DFT results

KGeAs (space group R3m)
functional: SG4
E_f: -0.27 eV atom⁻¹

beryllium cadmium selenide (BeCdSe2) (space group #115)
functional: r2SCAN+D4
E_f: -0.77 eV atom⁻¹

In3AlAs2P2 (space group P3m1)
functional: mBEEF
E_f: -0.38 eV atom⁻¹

F2OSeY2 (space group #166)
functional: r2SCAN+rVV10
E_f: -3.77 eV atom⁻¹

RhNiCu2 intermetallic (space group #25)
functional: DFT (r2SCAN)
E_f: 0.05 eV atom⁻¹

HfRh2Pd intermetallic (space group #123)
functional: LAK
E_f: -0.71 eV atom⁻¹

HfPtCu2 intermetallic (space group #123)
functional: DFT-LDA
E_f: -0.32 eV atom⁻¹

BaRhZn2 (space group R-3m)
functional: MACE-MPA-0 (machine-learned potential)
E_f: -0.33 eV atom⁻¹

Mg3ZnO4 (space group I4/mmm)
functional: DFT-LDA
remark: doubtful: it includes the strain energy of another functional's geometry
E_f: -2.71 eV atom⁻¹

Ca2RhCuGa intermetallic (space group #44)
functional: r2SCAN+SOC
E_f: -0.49 eV atom⁻¹

CaPd2P2 (space group P4/mmm)
functional: hybrid DFT (HSE06)
E_f: -0.95 eV atom⁻¹

In6As5Sb (space group P3m1)
functional: DFT (PBEsol)
E_f: -0.15 eV atom⁻¹

C5GeSn2 (space group #6)
functional: DFT (r2SCAN)
E_f: 1.07 eV atom⁻¹

TiFe2Si (space group Fm-3m)
functional: DFT-LDA
E_f: -0.86 eV atom⁻¹

lithium thallium chloride (LiTlCl2) (space group #63)
functional: hybrid DFT (HSE06)
E_f: -1.51 eV atom⁻¹

Br2GaI (space group #194)
functional: DFT (PBEsol)
E_f: -0.41 eV atom⁻¹